First-principles data

Formula  Space group  System  Theory  Remark  Enthalpy of formation [eV atom⁻¹]
MoTaW₂  P4/mmm, no. 123  -  GGA-PBE  doubtful: it includes the strain energy of another functional's geometry  -0.06
HfSiC₂  P3m1, no. 156  -  optB88-vdW  -  -0.19
Hf₂TiNbN₄  I4̄m2, no. 119  -  vdW-DF2  doubtful: it includes the strain energy of another functional's geometry  -1.66
ordered Cd₀.₅Zn₀.₅S  P4̄m2, no. 115  -  GGA-PBEsol  -  -0.70
Hf₂MoTiN₄  I4/mmm, no. 139  -  GGA-PBEsol  -  -1.48
VCoSi  F4̄3m, no. 216  -  PET-OMat-S (machine-learned potential)  -  -0.54
HfAu₂Ga  Fm3̄m, no. 225  -  PET-OMAD-S (machine-learned potential)  -  -0.43
ordered Hg₀.₅Mg₀.₅S  P3m1, no. 156  -  PBE+D4  -  -0.86
TiRuAl₂  F4̄3m, no. 216  -  SevenNet-0 (machine-learned potential)  -  -0.56
Pt₆ZnSn  Fm3̄m, no. 225  -  GGA-PBEsol  -  -0.37
Na₄HCl₃  Pm3̄m, no. 221  -  PET-OMAD-S (machine-learned potential)  -  -1.39
TiAlN₂  P4̄m2, no. 115  -  GGA-PBEsol  -  -1.29
cubic Laves phase TaBe₂  -  -  GGA-PBEsol  -  -0.19
ordered HgSe₀.₂₅Te₀.₇₅  P4̄m2, no. 115  -  GGA-PBEsol  -  -0.15
CaMg₂SbAs  P3m1, no. 156  1/1 superlattice  GGA-PBEsol  -  -0.81
RbYS₂  R3̄m, no. 166  -  LDA  -  -2.04